DFT results

| Formula | Case | Theory | Remark | Result |
|---|---|---|---|---|
| H₂S adsorbed on amorphous SiO₂ with 2.1 OSiMe3 and 2.1 OH per nm² | coverage 0.69 × 10¹⁴ cm⁻², molecular state | r2SCAN+rVV10 | one small patch, and a learned potential made the glass; the surface is metastable, as it has a lower form | shortest hydrogen bond (S-H···O, from the adsorbate's H to the acceptor) 2.22 Å; largest change in S-H bond length on adsorption 0.006 Å |
| In-Ga-Zn oxide (amorphous, 1:1:2 metal atomic ratio) | O atom (neighbours In at 2.11 Å (which has 4 O), Zn at 2.18 Å (4 O), Zn at 2.23 Å (5 O), In at 2.28 Å (5 O); 2.64 Å from the defect) at an O vacancy (charge +1; the missing O was bonded to 2 In and 1 Ga; nearest metals Ga at 1.8 Å, In at 2.2 Å, In at 2.2 Å, Ga at 3.3 Å and Ga at 3.5 Å) | HSE06 on r2SCAN geometries | not checked against measurements; a learned potential made the glass; it may ionize in a larger cell; this form is never the stable one in HSE06 | isotropic ¹⁷O hyperfine coupling -68.0 MHz; principal ¹⁷O hyperfine value (smallest in size) -56.9 MHz; principal ¹⁷O hyperfine value (middle in size) -58.4 MHz; principal ¹⁷O hyperfine value (largest in size) -88.7 MHz |